DFT results

SrPt2ZnGa2 in P-3m1; r²SCAN; elastic constant C11 178 GPa; elastic constant C12 106 GPa; elastic constant C13 48.4 GPa; elastic constant C33 109 GPa; elastic constant C44 19.7 GPa; elastic constant C14 10.4 GPa
Cr3GaMn2S8 in R-3m; r²SCAN; elastic constant C11 144 GPa; elastic constant C12 63.5 GPa; elastic constant C13 55.0 GPa; elastic constant C33 154 GPa; elastic constant C44 32.7 GPa; elastic constant C14 9.2 GPa